{"formula": "a-HfO2 with 6.7 F/nm²", "case": "reaction Hf(MeCp)2Me(OMe) → Hf(MeCp)2(OMe)* + Me* (Hf(MeCp)2Me(OMe) = methoxo(methyl)bis(methylcyclopentadienyl)hafnium), lateral cell area: 1.19 nm²", "xc": "optB88-vdW//r2SCAN+rVV10", "remark": "not checked against measurements; one patch of a glass that a learned potential made; the slab has a lower form", "reaction energy from the separated reactants to the adsorbed products, with the surface annealed [eV]": -1.57}